Simulation summary

Task: estimate the rev-vdW-DF2 result for monoclinic MnSb2S4 (-0.75% biaxial strain in the (001) plane).
Answer: largest atomic spin magnetic moment 4.183 μB, E_strain 0.744 meV per atom and average in-plane stress (σxx + σyy)/2 (tensile > 0) -0.656 GPa

Task: estimate the DFT-r2SCAN result for Cr2AgLiO4 (space group P6_3/mmc).
Answer: largest atomic spin magnetic moment 2.920 μB